Relaxed structures from a DFT study of Os on Ti's site in TiO2 (P42/mnm)

They can include metastable forms and reference structures, such as a clean host or a free molecule. Learned potentials proposed many of the starting structures, and made any amorphous part.

A periodic cell (O96OsTi47, charge -1, net moment 1 μB), relaxed in HSE06:
144
Lattice="0 9.1924 8.8595 9.1924 0 -8.8595 0 9.1924 -8.8595" pbc="T T T"
Ti 9.168 9.197 -14.893
O 7.793 7.784 -14.775
O 8.308 5.499 -13.292
Ti 6.932 6.906 -13.326
O 5.497 8.304 -13.297
O 8.289 10.089 -13.288
Ti 9.181 9.252 -11.878
O 7.788 7.789 -11.813
Ti 4.518 9.117 -11.807
O 6.001 10.606 -11.811
O 7.784 12.391 -11.808
Ti 9.133 13.777 -11.811
Ti 6.916 6.924 -10.355
Ti 6.914 11.438 -10.359
O 8.299 5.497 -10.337
O 5.492 8.298 -10.336
O 3.706 10.075 -10.335
O 8.294 10.088 -10.343
O 5.485 12.897 -10.333
O 8.308 14.681 -10.335
O 7.767 3.206 -8.86
O 6 6.003 -8.858
O 3.203 7.77 -8.86
O 7.786 7.786 -8.863
Ti 4.611 9.234 -8.877
O 5.999 10.592 -8.861
O 7.793 12.385 -8.859
Ti 4.63 13.742 -8.875
Ti 9.174 13.783 -8.865
O 7.774 16.971 -8.851
Ti 6.854 2.309 -7.412
O 5.474 3.714 -7.379
O 3.707 5.481 -7.38
O 8.297 5.491 -7.385
Ti 2.368 6.909 -7.391
Ti 6.835 6.862 -7.403
O 5.492 8.296 -7.381
O 3.703 10.081 -7.386
O 8.297 10.087 -7.386
Ti 2.288 11.447 -7.359
Ti 6.982 11.455 -7.384
O 5.49 12.896 -7.386
O 8.303 14.678 -7.386
Ti 6.883 16.02 -7.411
O 8.226 0.962 -7.318
O 0.944 8.246 -7.345
O 5.97 1.419 -5.893
O 3.187 3.187 -5.901
O 7.768 3.217 -5.893
Ti 9.142 4.517 -5.918
Ti 4.541 4.558 -5.88
O 1.414 5.985 -5.894
O 6.006 6.008 -5.901
O 3.205 7.78 -5.898
O 7.789 7.788 -5.9
Ti 4.646 9.213 -5.901
O 1.403 10.592 -5.925
O 6.001 10.593 -5.91
O 3.189 12.383 -5.905
O 7.788 12.377 -5.911
Ti 4.624 13.734 -5.904
O 6.004 15.194 -5.9
Ti 6.903 6.889 -4.456
Ti 2.322 2.256 -4.395
Ti 6.82 2.271 -4.433
O 0.888 3.702 -4.425
O 5.481 3.703 -4.429
O 3.707 5.49 -4.426
O 8.3 5.497 -4.423
Ti 2.274 6.976 -4.424
O 0.899 8.303 -4.425
O 5.495 8.308 -4.427
O 3.702 10.085 -4.436
O 8.301 10.092 -4.435
Ti 2.299 11.523 -4.407
Ti 6.979 11.47 -4.445
O 0.884 12.883 -4.437
O 5.488 12.902 -4.436
O 3.705 14.674 -4.433
O 3.189 3.187 -2.962
Ti 0.036 4.644 -2.963
O 1.401 6.003 -2.951
O 6.002 6.003 -2.956
Ti 4.636 9.277 -2.963
O 1.402 10.599 -2.956
O 5.983 10.61 -2.965
O 3.182 12.378 -2.959
O 7.776 12.402 -2.963
Ti 4.628 13.848 -2.983
O 1.419 15.164 -2.969
O 6.003 15.197 -2.957
O 3.216 16.961 -2.968
Ti 4.59 4.659 -2.942
O 3.187 7.788 -2.949
O 7.785 7.796 -2.938
Ti 2.296 2.365 -1.456
O 0.892 3.709 -1.477
O 3.705 5.491 -1.477
Ti 2.313 6.955 -1.48
Ti 6.88 6.958 -1.5
O 0.9 8.299 -1.468
O 5.492 8.31 -1.477
O 3.7 10.09 -1.477
O 8.241 10.143 -1.515
Ti 2.293 11.525 -1.465
Ti 6.903 11.574 -1.48
O 0.891 12.89 -1.476
O 5.481 12.905 -1.478
O 3.713 14.671 -1.482
Ti 2.286 16.028 -1.454
O 0.961 17.418 -1.545
O 1.414 1.414 -0.01
O 3.192 3.192 0
Ti 0.025 4.66 0.012
O 1.403 5.997 0
O 6 5.999 -0.001
O 3.196 7.789 -0.002
Ti 0.027 9.133 0.011
Ti 4.588 9.22 0.002
Os 9.19 9.192 -0.003
O 1.405 10.599 0.001
O 5.981 10.612 0
O 3.19 12.385 -0.004
Ti 4.578 13.76 0
O 1.418 15.176 0.002
O 0.88 3.701 1.476
O 3.702 5.49 1.475
Ti 2.358 6.836 1.494
O 0.887 8.299 1.475
O 5.483 8.304 1.476
O 3.694 10.083 1.474
Ti 2.261 11.436 1.497
O 0.895 12.89 1.478
O 1.412 5.999 2.949
O 3.197 7.782 2.948
Ti 4.606 9.136 2.947
Ti 0.003 9.129 3.005
O 1.406 10.592 2.952
Ti 0.09 13.814 2.957
Ti 2.241 6.846 4.422
O 0.895 8.287 4.429
O 3.687 10.074 4.436
O 1.4 10.598 5.918
Ti 0.023 9.203 6.039
